## clean Rh(111), ordered monolayer of the sulfonic acid C4H10O3S (R-SO3H → RSO3* + ½ H2, R = butyl), coverage 4.6 molecules nm⁻², 2 per surface cell
rev-vdW-DF2 results
remark: this kind of calculation missed its lab check; such changes were mostly too negative
work function shift relative to the uncoated surface: -1.39 eV

## clean Ir(111), ordered monolayer of the sulfonic acid C4H10O3S (R-SO3H → RSO3* + ½ H2, R = butyl), coverage 5.24 molecules nm⁻², 1 per surface cell
BEEF-vdW on rev-vdW-DF2 geometries results
remark: this kind of calculation missed its lab check; such changes were mostly too negative
work function shift relative to the uncoated surface: -3.44 eV

## clean Al(111), ordered monolayer of the phosphonic acid C18H39O3P (R-PO(OH)2 → RPO3H* + ½ H2, R = octadecyl), coverage 3.63 molecules nm⁻², 1 per surface cell
optB88-vdW on rev-vdW-DF2 geometries results
remark: this kind of calculation missed its lab check; such changes were mostly too negative; noisy by about 0.05 eV; a thicker slab binds a little more weakly
work function shift relative to the uncoated surface: -1.65 eV

## clean Nb(110), ordered monolayer of the phosphonic acid C8H19O3P (R-PO(OH)2 → RPO3H* + ½ H2, R = octyl), coverage 4.34 molecules nm⁻², 1 per surface cell
rev-vdW-DF2 results
remark: this kind of calculation missed its lab check; such changes were mostly too negative
work function shift relative to the uncoated surface: -2.32 eV

## pristine (0001) surface of hexagonal La$_{2}$O$_{3}$, ordered monolayer of the phosphonic acid C12H27O3P (R-PO(OH)2 → RPO3H* + H*, R = dodecyl, H* on a surface anion), coverage 3.74 molecules nm⁻², 2 per surface cell
optB88-vdW on rev-vdW-DF2 geometries results
remark: this kind of calculation missed its lab check; such changes were mostly too negative; protons moved, so the layer isn't quite the equation's product; includes a rearrangement of the surface
coating-induced work function change Δφ from the vacuum level shift under flat-band conditions: -0.21 eV

## clean Cu(110), ordered monolayer of the thiol C18H38S (R-SH → RS* + ½ H2, R = octadecyl), coverage 3.72 molecules nm⁻², 1 per surface cell
optB88-vdW on rev-vdW-DF2 geometries results
remark: this kind of calculation missed its lab check; without the metal adatoms that real thiolates bind; such changes were mostly too negative; noisy by about 0.05 eV; a thicker slab binds a little more weakly
work function shift relative to the uncoated surface: -0.65 eV

## bare (001) surface of the monoclinic polymorph of ZrO$_{2}$, ordered monolayer of the sulfonic acid C18H38O3S (R-SO3H → RSO3* + H*, R = octadecyl, H* on a surface anion), coverage 3.73 molecules nm⁻², 1 per surface cell
r²SCAN+rVV10 on rev-vdW-DF2 geometries results
remark: this kind of calculation missed its lab check; such changes were mostly too negative; the surface may rebuild to a lower form
coating-induced work function change Δφ from the vacuum level shift under flat-band conditions: -0.92 eV

## hydroxylated rutile SnO2(110), with 4.7 terminal OH and 4.7 bridging OH per nm², ordered monolayer of the silanetriol C4H12O3Si (O-H* + R-Si(OH)3 → O-Si(OH)2R* + H2O, R = butyl), coverage 4.66 molecules nm⁻², 2 per surface cell
optB88-vdW on rev-vdW-DF2 geometries results
remark: this kind of calculation missed its lab check; sensitive to the slab's thickness; such changes were mostly too negative; the silanes aren't cross-linked; includes a rearrangement of the surface
coating-induced work function change Δφ from the vacuum level shift under flat-band conditions: 0.10 eV

## Al$_{2}$O$_{3}$(1$\bar{1}$02) (α phase, clean surface), ordered monolayer of the thiol C18H38S (R-SH → RS* + H*, R = octadecyl, H* on a surface anion), coverage 4.11 molecules nm⁻², 1 per surface cell
optB88-vdW on rev-vdW-DF2 geometries results
remark: this kind of calculation missed its lab check; such changes were mostly too negative
coating-induced work function change Δφ from the vacuum level shift under flat-band conditions: 0.23 eV

## unfunctionalized AlN(10$\bar{1}$0), ordered monolayer of the phosphonic acid C11H25O4P (R-PO(OH)2 → RPO3H* + H*, R = 11-hydroxyundecyl, H* on a surface anion), coverage 3.24 molecules nm⁻², 1 per surface cell
rev-vdW-DF2 results
remark: this kind of calculation missed its lab check; such changes were mostly too negative; protons moved, so the layer isn't quite the equation's product
coating-induced work function change Δφ from the vacuum level shift under flat-band conditions: 1.24 eV

## clean Au(111), ordered monolayer of the sulfonic acid C10H5F17O3S (R-SO3H → RSO3* + ½ H2, R = 1H,1H,2H,2H-perfluorodecyl), coverage 2.29 molecules nm⁻², 1 per surface cell
BEEF-vdW on rev-vdW-DF2 geometries results
remark: this kind of calculation missed its lab check; such changes were mostly too negative; without the herringbone reconstruction
work function shift relative to the uncoated surface: -0.27 eV

## hydroxylated monoclinic HfO2(-111), with 2.3 terminal OH and 2.3 bridging OH per nm², ordered monolayer of the aminosilane C8H21NSi (O-H* + R-SiMe2(NMe2) → O-SiMe2R* + HNMe2, R = butyl), 2.29 molecules per nm², 1 per cell
r²SCAN+rVV10 on rev-vdW-DF2 geometries results
remark: this kind of calculation missed its lab check; such changes were mostly too negative
coating-induced work function change Δφ from the vacuum level shift under flat-band conditions: -0.28 eV